Q: What does MS1 give for hafnium tantalum carbide (HfTa5C6) (#164)?
A: The density of states within about 0.4 eV of the Fermi level is 0.288 states/eV per atom.

Task: estimate the SOGGA result for the Sc-Cu-Ga compound Sc3Cu6Ga5 (#12).
Answer: density of states within about 0.4 eV of the Fermi level 0.504 states/eV per atom

Q: What does DFT (r2SCAN) give for an erbium dopant on a hafnium site (site 1 of 2) in hafnium titanium vanadium oxide (Hf2TiVO8) (#47) (substitution level 1/6)?
A: The density of states within about 0.4 eV of the Fermi level is 0.118 states/eV per atom, the spin polarisation near the Fermi level is 35.25 %, the net spin moment of the cell is 5 μB and the largest spin moment on one atom is 2.932 μB.

Task: estimate the DFT-PBEsol result for a neutral O interstitial in HfNiZn11 (P-1) (26-atom cell).
Answer: density of states within about 0.4 eV of the Fermi level 0.301 states/eV per atom

Q: What does DFT (r2SCAN) give for a gold dopant on a palladium site (site 1 of 3) in Pd-Al compound Pd3Al (#127) (substitution level 1/24)?
A: The density of states within about 0.4 eV of the Fermi level is 0.514 states/eV per atom.

Q: What does r²SCAN+rVV10 give for Zr2TiCN2 (P3m1)?
A: The density of states within about 0.4 eV of the Fermi level is 0.321 states/eV per atom.

Task: estimate the DFT-PBEsol result for the Mg-Rh-Pd-Ga compound Mg3RhPd2Ga3 (#189).
Answer: density of states within about 0.4 eV of the Fermi level 0.399 states/eV per atom

Task: estimate the DFT (r2SCAN) result for an aluminum dopant on a tin site (12-fold site) in Zr-Ti-Sn compound ZrTi6Sn4 (#12) (substitution level 1/12).
Answer: density of states within about 0.4 eV of the Fermi level 1.014 states/eV per atom

Task: estimate the hybrid DFT (HSE06) result for a palladium dopant on a tantalum site in Ta-Co compound TaCo2 (#227) (substitution level 1/8) (remark: doubtful: the cell isn't fully relaxed).
Answer: density of states within about 0.4 eV of the Fermi level 0.442 states/eV per atom, spin polarisation near the Fermi level 16.48 %, net spin moment of the cell 34.22 μB and largest spin moment on one atom 2.261 μB

Task: estimate the BEEF-vdW result for ordered Si0.5Sn0.5 (#69).
Answer: density of states within about 0.4 eV of the Fermi level 0.124 states/eV per atom

Task: estimate the DFT-PBEsol result for an iron dopant on a copper site in Co-Cu-Sn compound CoCuSn4 (#123) (substitution level 1/4).
Answer: density of states within about 0.4 eV of the Fermi level 0.522 states/eV per atom

Q: What does DFT (r2SCAN) give for neutral nickel on the manganese site in Mn-Ru-Ni-Al compound MnRuNiAl (#216) (32 atoms/cell)?
A: The density of states within about 0.4 eV of the Fermi level is 0.490 states/eV per atom, the spin polarisation near the Fermi level is 66.09 %, the net spin moment of the cell is 31.01 μB and the largest spin moment on one atom is 3.530 μB.

Q: What does r²SCAN+SOC give for a silicon dopant on a gallium site in Ni-Ga-Al compound Ni3Ga2Al (#164) (substitution level 1/12)?
A: The density of states within about 0.4 eV of the Fermi level is 0.404 states/eV per atom.

Task: estimate the GFN1-xTB (tight binding) result for a boron dopant on a selenium site (site 3 of 3) in zirconium selenide (ZrSe3) (#11) (substitution level 1/24).
Answer: density of states within about 0.4 eV of the Fermi level 0.279 states/eV per atom

Q: What does r²SCAN+rVV10 give for Ru substituting for Fe (site 1 of 2) in Sr2LaFe3O9 (P-3m1) (1 in 9)?
A: The density of states within about 0.4 eV of the Fermi level is 0.214 states/eV per atom, the spin polarisation near the Fermi level is -18.29 %, the net spin moment of the cell is 35.23 μB and the largest spin moment on one atom is 3.439 μB.

Q: What does hybrid DFT (HSE06) give for a neutral Rh vacancy (5-fold site) in MgLa2Rh3Ge4 (P-4m2) (30-atom cell)?
A: The density of states within about 0.4 eV of the Fermi level is 0.461 states/eV per atom.

Task: estimate the hybrid DFT (HSE06) result for the Ti-Co-Al compound Ti3CoAl8 (#10).
Answer: density of states within about 0.4 eV of the Fermi level 0.324 states/eV per atom

Task: estimate the DFT (r2SCAN) result for a magnesium dopant on an indium site (7-fold site) in Pt-In compound Pt3In4 (#166) (substitution level 1/16).
Answer: density of states within about 0.4 eV of the Fermi level 0.387 states/eV per atom

Q: What does DFT-PBEsol give for a neutral missing iron atom in niobium iron boride (NbFeB4) (#191) (24 atoms/cell)?
A: The density of states within about 0.4 eV of the Fermi level is 0.339 states/eV per atom.

Q: What does MGGAC give for a neutral missing aluminum atom (13-fold site) in Co-Al compound CoAl4 (#139) (25 atoms/cell)?
A: The density of states within about 0.4 eV of the Fermi level is 0.362 states/eV per atom.

Task: estimate the r²SCAN-L result for a boron dopant on a phosphorus site in palladium phosphide (PdP3) (#204) (substitution level 1/24).
Answer: density of states within about 0.4 eV of the Fermi level 0.388 states/eV per atom

Q: What does rev-vdW-DF2 give for In substituting for Si in Mo6GaSi (Pm-3) (1 in 4)?
A: The density of states within about 0.4 eV of the Fermi level is 0.491 states/eV per atom.

Q: What does DFT-PBEsol give for a neutral missing tin atom (6-fold site) in Co-Sn compound Co3Sn4 (#166) (28 atoms/cell)?
A: The density of states within about 0.4 eV of the Fermi level is 0.948 states/eV per atom, the spin polarisation near the Fermi level is -16.09 %, the net spin moment of the cell is 3.587 μB and the largest spin moment on one atom is 0.908 μB.

Task: estimate the HISS result for the Sc-Ru-Cu-Ga compound Sc4RuCu2Ga (#166).
Answer: density of states within about 0.4 eV of the Fermi level 0.443 states/eV per atom